DFT results

r²SCAN+rVV10 predicts that atomic N adsorbed on AlN(10-10), with one NH2 on each top Al and one H on each top N (adsorbate surface density 1.08 × 10¹⁸ m⁻²) (remark: at best metastable, as a reacted form is lower in r2SCAN+rVV10) has a net charge of the adsorbed species by Bader partitioning of -0.08 e, a ΔE_vac on adsorption of 0.09 eV and an adsorbate spin magnetic moment from Hirshfeld partitioning (absolute value) of 2.77 μB.